Simulation summary

* bare Pnma-NiSi(010) (shortest cell edge along b), surface Ni atom (bonded to 4 Si, and to Si of the adsorbate; level with the adsorbate-free surface's top heavy atom) beside reacted SiF2 (split into FSi (on Ni and Si) and F (on Si)), adsorbate coverage of 0.89 per nm²: r²SCAN ΔSCF on r²SCAN+rVV10 geometries (remark: its lab check passed, but had no case like this; the thin slab distorts; the surface is metastable, as it has a lower form; its calibration, in a metal, may not carry over; other products may be lower) EB(Ni 2p3/2) (EF = 0, calibrated to one experimental line) 853.36 eV
* bare NiAl(110) surface, surface Ni atom (bonded to 6 Al and 4 Ni, and to N of the adsorbate; level with the adsorbate-free surface's top heavy atom) beside intact adsorbed NH2, adsorbate coverage of 1.08 per nm²: RPBE ΔSCF on r²SCAN+rVV10 geometries (remark: its lab check passed, but had no case like this) EB(Ni 2p3/2) (EF = 0, calibrated to one experimental line) 852.51 eV, Ni 2p3/2 core-level shift with respect to the substrate line -0.36 eV